Computed values

Rb$_{2}$CrCl$_{2}$Br$_{2}$ (space group I4/mmm) (ferromagnetic) was studied in PBEsol, where its unit-cell edge length a equals 4.966 Å, its c-axis length equals 16.60 Å, its theoretical density equals 3.680 g/cm^3 and its average nearest-neighbor distance ⟨d$_{NN}$⟩ equals 2.763 Å. ordered NaAl$_{0.25}$Ga$_{0.75}$O$_{2}$ (space group P1) was studied in MACE-MPA-0 (machine-learned potential) (remark: without LO-TO splitting), where its highest phonon wavenumber at q = 0 (without LO–TO splitting) equals 768 1/cm. MoWN2 (space group P-6m2) was studied in PBEsol, where its N(E) within ~0.4 eV of E$_{F}$ equals 0.542 states/eV per atom. YMn2B2 (space group I4/mmm) was studied in PBEsol, where its unit-cell edge length a equals 3.429 Å, its c-axis length equals 9.791 Å, its theoretical density equals 6.360 g/cm^3 and its average nearest-neighbor distance ⟨d$_{NN}$⟩ equals 2.235 Å. H$_{2}$Cd$_{2}$O$_{3}$ (space group P-3m1) was studied in LDA, where its Voigt–Reuss–Hill shear modulus equals 15.07 GPa, its polycrystalline Young's modulus (Hill) equals 42.46 GPa, its second-order elastic constant C$_{11}$ equals 140.8 GPa, its second-order elastic constant C$_{12}$ equals 69.96 GPa and its second-order elastic constant C$_{13}$ equals 41.04 GPa. Within PBEsol, Nb$_{10}$Sn$_{7}$ (space group P-31m) (fixed Nb$_{10}$Pb$_{7}$ cell) is found to have a second-order elastic constant C$_{33}$ of 97.86 GPa, a second-order elastic constant C$_{44}$ of 55.91 GPa, an isotropic Poisson ratio (VRH) of 0.278, a longitudinal wave speed c$_{L}$ in a polycrystal of 4.329 km s⁻¹, a polycrystalline shear wave velocity of 2.399 km s⁻¹ and a Debye temperature Θ$_{D}$ from the average sound velocity of 290.1 K. Within r²SCAN, NbAu$_{6}$Ag (space group C2/m) (-3.6% [001] uniaxial strain, lateral dimensions fixed) is found to have a N(E) within ~0.2 eV of E$_{F}$ of 0.419 states/eV per atom, an E(ε) − E(0) of 14.44 meV atom⁻¹ and a uniaxial stress (tension positive) of -7.569 GPa. Within MACE-MPA-0 (machine-learned potential), CoRhCl6 (space group R-3) (at 6 GPa) is found to have a volume per atom of 17.6 Å3/atom.